First-principles data

Calculations on a C atom occupying a P lattice site in Ba2 Ge1 P2 (P2_1/c, monoclinic) (4e site (0.24, 0.6, 0.66)) with r²SCAN+rVV10 with HSE06 band edges yield a ZPL energy for hole capture by the -1 charge state of 0.48 eV, a lattice relaxation energy for hole capture by the -1 charge state of 0.16 eV, an average vibrational quantum for hole capture by a center of charge -1 of 27 meV, a lower bound on the Huang–Rhys factor S for hole capture in charge state -1 of 6.2, a classical hole capture barrier from the configuration coordinate diagram (initial charge -1) of 0.16 eV and a peak photon energy emitted if hole capture by the -1 charge state is radiative of 0.32 eV.
With r²SCAN with HSE06 band edges, we obtain for In on Zn's site in Zn3O(SO4)2 (P21/m) (site 2a at 0 0 0) a ZPL energy for hole capture by the -1 charge state of 3.89 eV, a lattice relaxation energy for hole capture by the -1 charge state of 1.49 eV, an average vibrational quantum for hole capture by a center of charge -1 of 49 meV, a classical hole capture barrier from the configuration coordinate diagram (initial charge -1) of 0.97 eV, a peak photon energy emitted if hole capture by the -1 charge state is radiative of 2.40 eV and an emission bandwidth at 300 K for hole capture by a center of charge -1 of 0.74 eV.
With r²SCAN with HSE06 band edges, we obtain for a vanadium-site vacancy in Ag2 Ba1 Mg1 O8 V2 (P-3, trigonal) a ZPL energy for hole capture by the -2 charge state of 2.23 eV, a lattice relaxation energy for hole capture by the -2 charge state of 1.34 eV, a peak photon energy emitted if hole capture by the -2 charge state is radiative of 0.90 eV and an emission bandwidth at 300 K for hole capture by a center of charge -2 of 0.63 eV.
Calculations on a Sn-on-Cu antisite defect in stannite CCdTS with r²SCAN with HSE06 band edges (remark: further charges may be stable) yield a zero-phonon line for electron capture in charge state +2 of 0.84 eV, a d_FC (electron capture, initial charge state +2) of 0.36 eV, a mean phonon energy of the q → q − 1 electron-capture transition with q = +2 of 30 meV, a S (Huang–Rhys, lower bound) for e⁻ capture at q = +2 of 12.1, a classical barrier for nonradiative electron capture in the +2 charge state of 0.15 eV and an E_em (radiative e⁻ capture, initial charge +2) of 0.47 eV.
With r²SCAN with HSE06 band edges, we obtain for the Al self-interstitial in 3R-copper(I) aluminate (remark: further charges may be stable) a zero-phonon line for electron capture in charge state +2 of 1.79 eV, a d_FC (electron capture, initial charge state +2) of 0.35 eV, a mean phonon energy of the q → q − 1 electron-capture transition with q = +2 of 66 meV, a S (Huang–Rhys, lower bound) for e⁻ capture at q = +2 of 5.2, a classical barrier for nonradiative electron capture in the +2 charge state of 1.50 eV and an E_em (radiative e⁻ capture, initial charge +2) of 1.44 eV.
Calculations on a W atom occupying an Al lattice site in wurtzite aluminium nitride (P6_3mc, hexagonal) with DD-RSH-CAM yield a zero-phonon line for electron capture in charge state +2 of 3.88 eV, a d_FC (electron capture, initial charge state +2) of 0.82 eV, a mean phonon energy of the q → q − 1 electron-capture transition with q = +2 of 99 meV, a S (Huang–Rhys, lower bound) for e⁻ capture at q = +2 of 8.3, a classical barrier for nonradiative electron capture in the +2 charge state of 2.82 eV and an E_em (radiative e⁻ capture, initial charge +2) of 3.05 eV.
With r²SCAN with HSE06 band edges, we obtain for a Mg-on-Ba antisite defect in monoclinic dibarium magnesium disilicate a zero-phonon line for electron capture in charge state +1 of 4.90 eV, a d_FC (electron capture, initial charge state +1) of 1.28 eV, a mean phonon energy of the q → q − 1 electron-capture transition with q = +1 of 70 meV, a S (Huang–Rhys, lower bound) for e⁻ capture at q = +1 of 18.5, a classical barrier for nonradiative electron capture in the +1 charge state of 2.55 eV and an E_em (radiative e⁻ capture, initial charge +1) of 3.62 eV.
With r²SCAN+rVV10 with HSE06 band edges, we obtain for a Hg-site vacancy in ordered Mg0.5Hg0.25Zn0.25Se (I-42m, tetragonal) a zero-phonon line for electron capture in charge state -1 of 0.82 eV, a d_FC (electron capture, initial charge state -1) of 0.47 eV, a mean phonon energy of the q → q − 1 electron-capture transition with q = -1 of 25 meV, a S (Huang–Rhys, lower bound) for e⁻ capture at q = -1 of 19.1 and a classical barrier for nonradiative electron capture in the -1 charge state of 0.06 eV.
Calculations on a C atom occupying a N lattice site in Mo2 N7 Sr5 (P-1, triclinic) (2i site at (0.03, 0.55, 0.82)) with r²SCAN with HSE06 band edges yield a ZPL energy for hole capture by the -1 charge state of 1.05 eV, a lattice relaxation energy for hole capture by the -1 charge state of 0.43 eV, an average vibrational quantum for hole capture by a center of charge -1 of 72 meV, a lower bound on the Huang–Rhys factor S for hole capture in charge state -1 of 6.1, a classical hole capture barrier from the configuration coordinate diagram (initial charge -1) of 0.22 eV and a peak photon energy emitted if hole capture by the -1 charge state is radiative of 0.61 eV.
Calculations on a Li-on-Ga antisite defect in F6 Ga1 K2 Li1 (Fm-3m, cubic) with r²SCAN with HSE06 band edges (remark: further charges may be stable) yield a zero-phonon line for electron capture in charge state -1 of 4.78 eV, a d_FC (electron capture, initial charge state -1) of 2.78 eV, a mean phonon energy of the q → q − 1 electron-capture transition with q = -1 of 51 meV, a S (Huang–Rhys, lower bound) for e⁻ capture at q = -1 of 54.3, a classical barrier for nonradiative electron capture in the -1 charge state of 0.36 eV and an E_em (radiative e⁻ capture, initial charge -1) of 2.00 eV.
With r²SCAN+rVV10 with HSE06 band edges, we obtain for Si on Al's site in K3Al2As3 (P21/m) a ZPL energy for hole capture by the 0 charge state of 1.53 eV, a lattice relaxation energy for hole capture by the 0 charge state of 0.28 eV, an average vibrational quantum for hole capture by a center of charge 0 of 24 meV, a lower bound on the Huang–Rhys factor S for hole capture in charge state 0 of 11.7, a classical hole capture barrier from the configuration coordinate diagram (initial charge 0) of 1.40 eV and a peak photon energy emitted if hole capture by the 0 charge state is radiative of 1.25 eV.
With r²SCAN with HSE06 band edges, we obtain for a F atom occupying an O lattice site in lithium rubidium molybdate (Cc, monoclinic) (Wyck. 4a, frac. coords. 0.24 0.21 0.57) a ZPL energy for hole capture by the 0 charge state of 3.92 eV, a lattice relaxation energy for hole capture by the 0 charge state of 1.53 eV, an average vibrational quantum for hole capture by a center of charge 0 of 56 meV, a classical hole capture barrier from the configuration coordinate diagram (initial charge 0) of 0.93 eV, a peak photon energy emitted if hole capture by the 0 charge state is radiative of 2.39 eV and an emission bandwidth at 300 K for hole capture by a center of charge 0 of 0.78 eV.
With r²SCAN with HSE06 band edges, we obtain for a Mg-site vacancy in ordered MgSn0.5Ge0.5P2 (I-4, tetragonal) (Wyck. 2a, frac. coords. 0 0 0) a zero-phonon line for electron capture in charge state -1 of 1.28 eV, a d_FC (electron capture, initial charge state -1) of 0.27 eV, a mean phonon energy of the q → q − 1 electron-capture transition with q = -1 of 25 meV, a S (Huang–Rhys, lower bound) for e⁻ capture at q = -1 of 11.1, a classical barrier for nonradiative electron capture in the -1 charge state of 0.93 eV and an E_em (radiative e⁻ capture, initial charge -1) of 1.01 eV.
With r²SCAN+rVV10 with HSE06 band edges, we obtain for a Zr atom occupying a Sc lattice site in O8 Sc1 Te2 V1 (P2_1/c, monoclinic) (remark: further charges may be stable) a ZPL energy for hole capture by the 0 charge state of 3.19 eV, a lattice relaxation energy for hole capture by the 0 charge state of 0.98 eV, an average vibrational quantum for hole capture by a center of charge 0 of 75 meV, a lower bound on the Huang–Rhys factor S for hole capture in charge state 0 of 13.1, a classical hole capture barrier from the configuration coordinate diagram (initial charge 0) of 1.24 eV and a peak photon energy emitted if hole capture by the 0 charge state is radiative of 2.21 eV.
With r²SCAN with HSE06 band edges, we obtain for a Si-site vacancy in Ba1 N10 Si7 (Pc, monoclinic) (Wyck. 2a, frac. coords. 0.42 0.03 0.34) (remark: further charges may be stable) a zero-phonon line for electron capture in charge state +1 of 3.22 eV, a d_FC (electron capture, initial charge state +1) of 1.59 eV, an E_em (radiative e⁻ capture, initial charge +1) of 1.63 eV and an emission bandwidth at 300 K for electron capture by a center of charge +1 of 0.79 eV.
With r²SCAN+rVV10 with HSE06 band edges, we obtain for interstitial Mo in 3R-MoSe2 (R3m) a ZPL energy for hole capture by the 0 charge state of 0.93 eV, a lattice relaxation energy for hole capture by the 0 charge state of 0.13 eV, an average vibrational quantum for hole capture by a center of charge 0 of 20 meV, a lower bound on the Huang–Rhys factor S for hole capture in charge state 0 of 6.6, a classical hole capture barrier from the configuration coordinate diagram (initial charge 0) of 1.17 eV and a peak photon energy emitted if hole capture by the 0 charge state is radiative of 0.79 eV.